Q: What does DFT-PBEsol give for Pt3Mn4 [R3] (remark: not the ground state; doubtful: the cells may be in different spin or electronic states, so their differences needn't come from the stated change)?
A: The electronic DOS in a window of about ±0.2 eV centered on the Fermi energy is 1.047 states/eV per atom, the spin polarization near the Fermi level is 30.66 % and the largest local magnetic moment (spin contribution) is 3.544 μ_B.

Task: estimate the r2SCAN+rVV10 result for CoPd5 [No. 187] (+0.8% (0001) biaxial strain).
Answer: electronic DOS in a window of about ±0.2 eV centered on the Fermi energy 1.128 states/eV per atom, spin polarization near the Fermi level -67.49 %, largest local magnetic moment (spin contribution) 2.242 μ_B, strain energy Es 1.918 meV per atom and mean biaxial stress (tension positive) 2.682 GPa

Q: What does MS1 give for Mg4LaAl3 [No. 123] (in the unit cell of Mg4LaGa3)?
A: The electronic DOS in a window of about ±0.2 eV centered on the Fermi energy is 0.355 states/eV per atom.

Q: What does DFT-PBEsol give for Ag9Cu [C2/m] (at 8 GPa)?
A: The electronic DOS in a window of about ±0.2 eV centered on the Fermi energy is 0.242 states/eV per atom.

Task: estimate the r2SCAN+D3(BJ) result for HfTaSnTe6 [No. 156] (+1.5% uniaxial strain parallel to [1-100]).
Answer: electronic DOS in a window of about ±0.2 eV centered on the Fermi energy 0.418 states/eV per atom, strain energy Es 1.412 meV per atom and uniaxial tensile stress (negative in compression) 1.004 GPa

Q: What does DFT-r2SCAN give for ZrCu4Ga [No. 216]?
A: The electronic DOS in a window of about ±0.2 eV centered on the Fermi energy is 0.598 states/eV per atom, the Hill-averaged shear modulus GH is 20.87 GPa, the Young's modulus (Voigt–Reuss–Hill average) is 59.78 GPa, the C11 is 148.0 GPa, the C12 is 145.1 GPa and the C44 is 62.72 GPa.

Q: What does DFT-PBEsol give for LaRu2Si [Cmcm] (at 4 GPa)?
A: The electronic DOS in a window of about ±0.2 eV centered on the Fermi energy is 0.625 states/eV per atom.

Task: estimate the DFT (LDA) result for Rb2TaBr6 [Fm-3m] (on the lattice of K2TaBr6).
Answer: electronic DOS in a window of about ±0.2 eV centered on the Fermi energy 0.924 states/eV per atom

Task: estimate the WC result for Cr3Sn [No. 223].
Answer: electronic DOS in a window of about ±0.2 eV centered on the Fermi energy 0.931 states/eV per atom

Q: What does SOGGA give for In2Ga3As2Bi3 [No. 44] ((001) biaxial strain, ε∥ = +1.5%, ε⊥ = 0)?
A: The electronic DOS in a window of about ±0.2 eV centered on the Fermi energy is 0.122 states/eV per atom.

Q: What does DFT-HSE06 give for Ba2Cu2AsSbF2 [No. 99] (+2.4% (001) biaxial strain)?
A: The electronic DOS in a window of about ±0.2 eV centered on the Fermi energy is 0.259 states/eV per atom.

Q: What does HSE06+D3(BJ) give for ZrSeTe [No. 12] (-1.6% uniaxial strain parallel to [010])?
A: The electronic DOS in a window of about ±0.2 eV centered on the Fermi energy is 0.046 states/eV per atom.

Q: What does WC give for MnPt2Al [No. 65] (remark: not the ground state)?
A: The electronic DOS in a window of about ±0.2 eV centered on the Fermi energy is 0.386 states/eV per atom, the average band velocity magnitude at EF is 4.956 10⁵ m/s, the spin polarization near the Fermi level is -9.80 % and the largest local magnetic moment (spin contribution) is 3.683 μ_B.

Task: estimate the DFT-r2SCAN result for CuCo5 [No. 65] (+1.5% (100) biaxial strain).
Answer: electronic DOS in a window of about ±0.2 eV centered on the Fermi energy 0.688 states/eV per atom, spin polarization near the Fermi level -61.75 %, largest local magnetic moment (spin contribution) 1.994 μ_B, strain energy Es 3.688 meV per atom and mean biaxial stress (tension positive) 3.406 GPa

Task: estimate the HSEsol+SOC result for CeNi [Pm-3m].
Answer: electronic DOS in a window of about ±0.2 eV centered on the Fermi energy 1.263 states/eV per atom, average band velocity magnitude at EF 3.462 10⁵ m/s and relative energy E_rel (reference: Cmcm structure) 151.5 meV per atom

Q: What does SCAN give for Al5N2As3 [No. 160]?
A: The electronic DOS in a window of about ±0.2 eV centered on the Fermi energy is 0.044 states/eV per atom.

Task: estimate the DFT-PBEsol result for A15 V3Pd (strained +1.2% in shear between [110] and [001]).
Answer: electronic DOS in a window of about ±0.2 eV centered on the Fermi energy 1.606 states/eV per atom, strain energy Es 0.382 meV per atom and σ_shear 0.795 GPa

Q: What does DFT-r2SCAN give for BaMg2Pd [No. 63] (remark: doubtful: the k-mesh, or the interpolation on it, may be too coarse)?
A: The electronic DOS in a window of about ±0.2 eV centered on the Fermi energy is 0.586 states/eV per atom.

Task: estimate the DFT-PBEsol result for AlTaNi2 [No. 123].
Answer: electronic DOS in a window of about ±0.2 eV centered on the Fermi energy 0.683 states/eV per atom, Hill-averaged shear modulus GH 83.41 GPa, Young's modulus (Voigt–Reuss–Hill average) 219.7 GPa, C11 262.6 GPa, C12 170.7 GPa and C13 163.2 GPa

Task: estimate the HISS result for MnGe2 [No. 139].
Answer: electronic DOS in a window of about ±0.2 eV centered on the Fermi energy 0.405 states/eV per atom, spin polarization near the Fermi level -23.22 % and largest local magnetic moment (spin contribution) 4.328 μ_B

Q: What does OFR2 give for Zr5Te4 [I4/m] (-1.6% biaxial strain in the (001) plane)?
A: The electronic DOS in a window of about ±0.2 eV centered on the Fermi energy is 0.588 states/eV per atom.

Task: estimate the DFT-r2SCAN result for ordered Sr0.5Ca0.5N2 [No. 5].
Answer: electronic DOS in a window of about ±0.2 eV centered on the Fermi energy 0.434 states/eV per atom

Q: What does r2SCAN+SOC give for Mg3Y2CuAu [No. 38]?
A: The electronic DOS in a window of about ±0.2 eV centered on the Fermi energy is 0.567 states/eV per atom.

Q: What does DFT (LDA) give for Mn2CoSi [No. 216] (remark: doubtful)?
A: The electronic DOS in a window of about ±0.2 eV centered on the Fermi energy is 0.858 states/eV per atom, the average band velocity magnitude at EF is 1.248 10⁵ m/s, the spin polarization near the Fermi level is 92.62 % and the largest local magnetic moment (spin contribution) is 2.673 μ_B.

Q: What does DFT-PBEsol give for LaY2B6 [No. 166] (+2% (0001) biaxial strain)?
A: The electronic DOS in a window of about ±0.2 eV centered on the Fermi energy is 0.425 states/eV per atom and the mean biaxial stress (tension positive) is 4.150 GPa.

Task: estimate the DFT-PBEsol result for HoFe3Zn2 [No. 191] (remark: doubtful).
Answer: electronic DOS in a window of about ±0.2 eV centered on the Fermi energy 1.528 states/eV per atom

Task: estimate the mBEEF result for LaNiGa3 [No. 107] (-0.75% uniaxial strain parallel to [001]).
Answer: electronic DOS in a window of about ±0.2 eV centered on the Fermi energy 0.475 states/eV per atom

Task: estimate the optPBE-vdW result for TiAu4 [I4/m] (+2% biaxial strain in the (001) plane, other dimensions held) (remark: doubtful: the average over energy may be far from the value at the Fermi level itself, and can even change the other way).
Answer: electronic DOS in a window of about ±0.2 eV centered on the Fermi energy 0.785 states/eV per atom

Q: What does HSE12 give for ZrNi2Si2 [I4/mmm] (+1% biaxial strain in the (100) plane)?
A: The electronic DOS in a window of about ±0.2 eV centered on the Fermi energy is 0.323 states/eV per atom, the strain energy Es is 2.718 meV per atom and the mean biaxial stress (tension positive) is 3.066 GPa.

Task: estimate the r2SCAN+SOC result for NbB4 [No. 71].
Answer: electronic DOS in a window of about ±0.2 eV centered on the Fermi energy 0.291 states/eV per atom

Task: estimate the DFT-PBEsol result for Au3PS4 [No. 215].
Answer: electronic DOS in a window of about ±0.2 eV centered on the Fermi energy 0.156 states/eV per atom, Hill-averaged shear modulus GH 9.51 GPa, Young's modulus (Voigt–Reuss–Hill average) 27.47 GPa, C11 90.73 GPa, C12 78.51 GPa and C44 12.79 GPa

Task: estimate the GAM result for Zr5Se4 [I4/m] (+1% uniaxial strain along [110]).
Answer: electronic DOS in a window of about ±0.2 eV centered on the Fermi energy 0.644 states/eV per atom